compound & space group & case & theory & calculated E$_{gap}$ [eV] \\
\hline
GaZn$_{2}$Y$_{3}$ & - & thin (110)-oriented layer, ca. 8 Å thick, outermost gallium exchanged for aluminum & HSE06 & 0.00 \\
ordered PbS$_{0.25}$Te$_{0.75}$ & C2/m & - & HSE12 & 1.18 \\
In$_{2}$MgSr$_{2}$ & P4/mbm & (100) face, 15.8-Å-thick slab & HSE06 & 0.00 \\
MgTeMoO6 & P21212 & - & HSE06 & 4.19 \\
MoHfN & P4/nmm & (101) face, 8.8-Å-thick slab & PBEsol & 0.00 \\
IrRuO$_{4}$ & Cmmm & - & PBEsol & 0.00 \\
HgBe$_{2}$CdTe$_{4}$ & I$\bar{4}$2m & - & WC & 0.99 \\
Ba$_{4}$GeTeIBr & P2/m & - & HSEsol & 0.42 \\
NbBi$_{2}$NaO$_{6}$ & P2$_{1}$/c & (010) face, 12.1-Å-thick slab & PBEsol & 2.46 \\
Cu$_{4}$Pd$_{4}$Pt & I4/mmm & (001) face, 5.6-Å-thick slab & HSEsol & 0.00 \\
CaBaSb & P4/nmm & (100) face, 12.3-Å-thick slab & vdW-DF3-opt1 & 0.00 \\
AlW & - & thin (001)-oriented layer, film thickness ~12 Å, {100}-oriented with respect to the parent cubic axes, Si in place of the outermost Al & HSE06 & 0.00 \\
Hf4GePN2 & P-6m2 & (11-20) surface, 8.2 Å film & r2SCAN & 0.00 \\
Cu$_{3}$VZr$_{2}$ & R$\bar{3}$m & - & HSE06 & 0.00 \\
Ag$_{2}$SiSeTe$_{2}$ & Cmc2$_{1}$ & - & HSE06 & 1.14 \\
Pt$_{6}$Mg$_{5}$Ca & Cmmm & - & HSE03 & 0.00 \\